First-principles data

Calculations on the etch step (*O)3HfF + HF(g) → (*O)2HfF2···*OH (HF adding across the Hf-O back bond; Hf in place of the reacting Si atom) on α-cristobalite SiO2(101) with 4.9 single silanols per nm² (1.63 nm² cell) with r2SCAN+rVV10 (remark: so low a frequency is only rough) yield a lower limit on the imaginary-mode frequency νi at the saddle point of 100 1/cm.

With r2SCAN+rVV10, we obtain for the reaction PCl3(g) → PCl2* + Cl* (dissociative adsorption) at the two atoms of one dimer (bare Si and bare Si) on otherwise Cl-terminated Si(001)-(2×1) (lateral cell size 2.36 nm²) (remark: so low a frequency is only rough) a lower limit on νi of the TS imaginary mode of 68 1/cm.

With r2SCAN+rVV10, we obtain for the etch step *Ta + *OH + HF(g) → *Ta-F + H2O(g) (HF turning OH into H2O) on amorphous Ta2O5 with a surface OH density of 4.7 nm⁻² (at a site with one Ta that starts bonded to O at 1.88, O at 1.93, O at 1.98, O at 2.01, O at 2.02 and O at 2.14 Å, 1.27 nm² cell) (remark: one patch of a glass that a learned potential made; the saddle covers only a later part of the step; the surface is metastable, as it has a lower form; so low a frequency is only rough) a lower limit on the imaginary-mode frequency νi at the saddle point of 143 1/cm.

With r2SCAN+rVV10, we obtain for the reaction Ru(tmm)(CO)3 → Ru(tmm)(CO)2* + CO (Ru(tmm)(CO)3 = tricarbonyl(trimethylenemethane)ruthenium) on OH-functionalized 4H-SiC(0001) with one group on each top-layer Si atom (slab cell with a surface area of 0.98 nm²) (remark: on the hexagonally stacked one of this polytype's two terraces) a lower bound on the saddle-point imaginary frequency of 29 1/cm and a ZPE correction to the transition-state energy, relative to the separated reactants of -0.03 eV.

Calculations on the etch step *Ga + *OH + HF(g) + HF(g) → *Ga-F + HF(g) + H2O(g) (HF turning OH into H2O, with a second HF as the proton's relay, with its F going to Ga) on amorphous InGaZnO4 with 6.9 OH per nm² (1.16 nm² cell) with r2SCAN+rVV10 (remark: one patch of a glass that a learned potential made; the saddle covers only a later part of the step; the surface is metastable, as it has a lower form) yield a lower bound on the imaginary frequency of the first-order saddle point of 45 1/cm.

Calculations on the reaction C3H9Si* + H2O → C3H10Si + OH* at a full inhibitor layer of chlorotrimethylsilane (bound by SiMe3Cl → SiC3H9* + Cl*; 2.0 per nm²) on clean (110) facet of W (slab cell with a surface area of 1.48 nm²) with r2SCAN+rVV10 yield a lower bound on the saddle-point imaginary frequency of 1348 1/cm and a ZPE correction to the transition-state energy, relative to the separated reactants of -0.09 eV.

With r2SCAN+rVV10, we obtain for the etch step (*Ge)(*GeH)2GeH + HF(g) + H2O(g) → (*Ge)(*GeH)2GeF + H2(g) + H2O(g) (HF replacing H, with H2O as the proton's relay) on Ge(110), with one H on each top Ge atom (1.36 nm² cell) a lower limit on the imaginary-mode frequency νi at the saddle point of 728 1/cm.

With r2SCAN+rVV10, we obtain for the etch step (*N)3Si(NH2) + HF(g) + HF(g) → (*N)3SiF + HF(g) + NH3(g) (HF replacing NH2, with a second HF as the proton's relay) on amorphous Si3N4 with 4.3 NH2 and 4.3 NH per nm² (at the Si that starts bonded to N at 1.72, N at 1.75, N at 1.77 and N at 1.77 Å, whose 1.72 Å bond breaks, 1.16 nm² cell) (remark: one patch of a glass that a learned potential made; one site of one small amorphous model; the saddle covers only a later part of the step; the surface is metastable, as it has a lower form; so low a frequency is only rough) a lower limit on the imaginary-mode frequency νi at the saddle point of 187 1/cm.

With r2SCAN+rVV10, we obtain for the reaction Zn (adatom) + Ga (top layer) → Zn (top layer) + Ga (adatom) (an adatom's exchange into the top layer) on clean (11-20) surface of GaN (lateral cell area of 1.14 nm²) a minimum possible magnitude of the imaginary frequency at the saddle point of 79 1/cm.

Calculations on the reaction N-AlMe2* + NH3 + NH3 → N-AlMe(NH2)* + CH4 + NH3 (co-reactant's ligand exchange; following N-H* + AlMe3 → N-AlMe2* + CH4; the grafted Al is bonded to one N and one NH2 of the surface) on AlN(10-10) passivated with NH2 on Al and H on N, one on each top-layer atom (lateral cell area of 0.93 nm²) with r2SCAN+rVV10 yield a minimum possible magnitude of the imaginary frequency at the saddle point of 824 1/cm.

With r2SCAN+rVV10, we obtain for the etch step (*Si)2(*SiH)Ge(OH) + H2O(g) → (*Si)2Ge(OH)2 + *SiH2 (H2O breaking the Ge-Si dimer bond) on H-terminated Si0.5Ge0.5(100)-(2×1) with one H per dimer atom (cleavage of the 2.46 Å bond of the Ge initially coordinated by O at 1.81 Å and Si at 2.40, 2.42 and 2.46 Å, cell area 1.22 nm²) (remark: one random arrangement of the alloy; so low a frequency is only rough) a lower limit on the imaginary-mode frequency νi at the saddle point of 163 1/cm.

With r2SCAN+rVV10, we obtain for the reaction O-H* + Mo(NMe2)4 → O-Mo(NMe2)3* + HNMe2 (Mo(NMe2)4 = tetrakis(dimethylamido)molybdenum) on amorphous MoO3 surface bearing 4.1 OH groups per square nanometer, a model of the native oxide on Mo metal (slab cell with a surface area of 1.46 nm²) (remark: a structure isn't fully relaxed; an unconfirmed saddle; one patch of a glass that a learned potential made) a lower bound on the saddle-point imaginary frequency of 243 1/cm and a ZPE correction to the transition-state energy, relative to the separated reactants of 0.11 eV.

Calculations on the etch step Cl2(g) → Cl (on 1 O) + Cl (on 1 Sn) (Cl2 breaking its Cl-Cl bond) on adsorbate-free rutile SnO2(110) (1.29 nm² slab model) with r2SCAN+rVV10 (remark: sensitive to the slab's thickness; so low a frequency is only rough) yield a lower limit on the imaginary-mode frequency νi at the saddle point of 81 1/cm.